| crystal | space group | system | functional | remark | result |
|---|---|---|---|---|---|
| CuY2KS4 | Cmcm | - | r2SCAN+D3(BJ)-ATM | - | E_f -2.02 eV atom⁻¹ |
| BiAu2In | P-6m2 | cadmium substitutional on indium, 1-in-8 replacement | PET-OMat-S (machine-learned potential) | - | substitution energy 0.18 eV |
| GeTe | Cm | carbon substitutional on germanium, 1-in-16 doping, with -1.5% equibiaxial strain parallel to (11-20) | PET-MAD-S 1.6 (machine-learned potential) | - | substitution energy 4.06 eV |
| Mo2SSe3 | Imm2 | neutral vacant molybdenum site (next to 2 S and 4 Se), 24-atom cell, μ_i = μ_i(pure element) | LDA | doubtful: it includes the strain energy of another functional's geometry | formation enthalpy 5.95 eV |
| TaNbSb2 | Imm2 | - | PET-OMAD-S (machine-learned potential) | - | mean atomic volume 20.7 Å3/atom |
| mullite-type Al4Bi2O9 | - | lead substitutional on bismuth, 1-in-4 replacement | MACE-MPA-0 (machine-learned potential) | - | substitution energy 1.04 eV |
| VTa2CN2 | Amm2 | (0 1 0) surface plane, film thickness 17.8 Å | LDA | - | electronic DOS in a window of about ±0.2 eV centered on the Fermi energy 0.489 states/eV per atom |
| C14 Laves phase Fe2Ti | P63/mmc | (10-10) surface plane, film thickness 11.9 Å | LDA | - | electronic DOS in a window of about ±0.2 eV centered on the Fermi energy 1.294 states/eV per atom; spin polarization near the Fermi level -16.15 %; highest spin magnetic moment among all atomic sites 1.848 μ_B |
| Y3Sb2As | Immm | - | SevenNet-l3i5 (machine-learned potential) | - | K_0 65 GPa |
| WHfO4 | I-4m2 | - | vdW-DF-cx | - | electronic DOS in a window of about ±0.2 eV centered on the Fermi energy 0.493 states/eV per atom |
| Nb3TaN4 | P-6m2 | (11-20) surface plane, film thickness 4.5 Å | GGA-PBE | - | electronic DOS in a window of about ±0.2 eV centered on the Fermi energy 0.709 states/eV per atom |
| C54-TiSi2 | - | (1 0 0) surface plane, film thickness 3.6 Å | r²SCAN | doubtful: it includes the strain energy of another functional's geometry | γ_surf 1.97 J m⁻² |